Simulation summary

Within transition-state theory on r2SCAN+rVV10 (no better than guessing on published processes), the initial uptake of (benzene)(1,3-cyclohexadiene)ruthenium after the inhibitor acetic acid (100 Pa; a full layer wherever it stays) on bare Ru(0001) versus methylated amorphous SiO2 (a model of SiOCH), with 2.8 Si-CH3 and 1.4 OH per nm² (precursor at 10 Pa) (remark: this method missed its lab check on sticking probabilities; first steps on ideal surfaces, not a film's selectivity; one patch of a glass that a learned potential made; the limits are for a further step that takes 1 s or no time; the slab may have a lower form; this approach missed its lab check on selectivity; uptake on Ru(0001) is rough; uptake on SiOCH is rough) is found to have a lower bound on the orders of magnitude by which uptake is faster on Ru(0001) than on SiOCH at 150 °C of -11.1, a lower bound on the orders of magnitude by which uptake is faster on Ru(0001) than on SiOCH at 250 °C of -8.3, a lower bound on the orders of magnitude by which uptake is faster on Ru(0001) than on SiOCH at 350 °C of -6.6, an upper limit of log10 of the uptake rate on Ru(0001) over that on SiOCH at 150 °C of -8.1, an upper limit of log10 of the uptake rate on Ru(0001) over that on SiOCH at 250 °C of -3.3 and an upper limit of log10 of the uptake rate on Ru(0001) over that on SiOCH at 350 °C of -0.2.